First-principles data

adsorbed Rh monomer on the half-monolayer (2×1) phase of O on W(110) (O in threefold hollow sites) by transition-state theory on RPBE with r2SCAN+rVV10's prefactor (remark: the same calculation in r2SCAN+rVV10 missed its lab check on barriers; the adatom is metastable, as it's lower once it enters or rearranges the surface; the prefactor is assumed, and may be tenfold off) -> hopping rate per path in the second easiest direction at 25 °C 5.7e-21 s⁻¹, hopping rate per path in the second easiest direction at 100 °C 2.1e-14 s⁻¹, hopping rate per path in the second easiest direction at 250 °C 6.4e-07 s⁻¹, hopping rate per path in the second easiest direction at 400 °C 0.0090 s⁻¹
adsorbed Rh monomer on the half-monolayer (2×1) phase of O on Mo(110) (O in threefold hollow sites) by transition-state theory on rev-vdW-DF2 with r2SCAN+rVV10's prefactor (remark: the same calculation in r2SCAN+rVV10 missed its lab check on barriers; the adatom is metastable, as it's lower once it enters or rearranges the surface; the prefactor is assumed, and may be tenfold off) -> hopping rate per path in the second easiest direction at 25 °C 1.2e-11 s⁻¹, hopping rate per path in the second easiest direction at 100 °C 6.1e-07 s⁻¹, hopping rate per path in the second easiest direction at 250 °C 0.14 s⁻¹, hopping rate per path in the second easiest direction at 400 °C 130 s⁻¹
a single Pd adatom on bare GaN(10-10) by transition-state theory on r2SCAN+rVV10 (remark: this method missed its lab check on barriers) -> hopping rate per path in the second easiest direction at 25 °C 4.1 s⁻¹, hopping rate per path in the second easiest direction at 100 °C 930 s⁻¹, hopping rate per path in the second easiest direction at 250 °C 440000 s⁻¹, hopping rate per path in the second easiest direction at 400 °C 1.4e+07 s⁻¹
isolated Pt adatom on the bare AlN(10-10) surface by transition-state theory on rev-vdW-DF2 with r2SCAN+rVV10's prefactor (remark: the same calculation in r2SCAN+rVV10 missed its lab check on barriers) -> hopping rate per path in the second easiest direction at 25 °C 1e-12 s⁻¹, hopping rate per path in the second easiest direction at 100 °C 8.5e-08 s⁻¹, hopping rate per path in the second easiest direction at 250 °C 0.034 s⁻¹, hopping rate per path in the second easiest direction at 400 °C 44 s⁻¹
N_1 on Cu(110) by transition-state theory on r2SCAN+rVV10 (remark: this method missed its lab check on barriers) -> hopping rate per path in the second easiest direction at 25 °C 1.4e-05 s⁻¹, hopping rate per path in the second easiest direction at 100 °C 0.054 s⁻¹, hopping rate per path in the second easiest direction at 250 °C 640 s⁻¹, hopping rate per path in the second easiest direction at 400 °C 110000 s⁻¹
Mo_1 on Ir(110) by transition-state theory on r2SCAN+rVV10 with PBEsol's prefactor (remark: this method missed its lab check on barriers; the program warned about an electronic state; the slab's magnetism may be an artefact) -> hopping rate per path in the second easiest direction at 25 °C 1.3e-16 s⁻¹, hopping rate per path in the second easiest direction at 100 °C 5.9e-11 s⁻¹, hopping rate per path in the second easiest direction at 250 °C 0.00016 s⁻¹, hopping rate per path in the second easiest direction at 400 °C 0.59 s⁻¹
single Zn adatom on bare α-quartz SiO2(0001), closed by siloxane bridges by transition-state theory on PBEsol (remark: the same calculation in r2SCAN+rVV10 missed its lab check on barriers; the prefactor is assumed, and may be tenfold off; only a scale, as the barrier is under 3 kT) -> hopping rate per path in the second easiest direction at 25 °C 5.1e+12 s⁻¹, hopping rate per path in the second easiest direction at 100 °C 6.7e+12 s⁻¹, hopping rate per path in the second easiest direction at 250 °C 9.8e+12 s⁻¹, hopping rate per path in the second easiest direction at 400 °C 1.3e+13 s⁻¹
Pt/NiSi(010) (single adatom, clean surface, Pnma setting with b shortest) by transition-state theory on rev-vdW-DF2 with r2SCAN+rVV10's prefactor (remark: the same calculation in r2SCAN+rVV10 missed its lab check on barriers; probably depends on the cell's size; the thin slab distorts; the surface is metastable, as it has a lower form) -> hopping rate per path in the second easiest direction at 25 °C 9.5e-25 s⁻¹, hopping rate per path in the second easiest direction at 100 °C 2.2e-17 s⁻¹, hopping rate per path in the second easiest direction at 250 °C 5.4e-09 s⁻¹, hopping rate per path in the second easiest direction at 400 °C 0.00024 s⁻¹